Calculated properties

Task: estimate the DD-RSH-CAM result for cadmium-site indium (InCd) in Cu2CdGeTe2Se2 (space group C2, monoclinic).
Answer: (+/0) CTL above the VBM 1.06 eV and donor ionization energy (+/0) 0.00 eV

Q: What does r2SCAN with HSE06 band edges give for C on O's site in rhombohedral BaTiO3 (space group R3m)?
A: The (-/2-) CTL above the VBM is 2.69 eV and the (-/2-) CTL below the CBM is 1.27 eV.

Task: estimate the hybrid DFT (HSE06) result for F on O's site in delafossite YCuO2 (space group R-3m) (remark: further charges may be stable).
Answer: (+/0) CTL above the VBM 2.73 eV, donor ionization energy (+/0) 1.19 eV, acceptor ionization energy (0/-) 2.84 eV and (0/-) CTL below the CBM 1.07 eV

Task: estimate the DFT (r2SCAN) result for a scandium–titanium defect pair (ScHf–TiHf) in ferroelectric orthorhombic hafnia (remark: the host may rearrange around Sc_Hf–Ti_Hf(+1)).
Answer: (+/0) CTL above the VBM -0.05 eV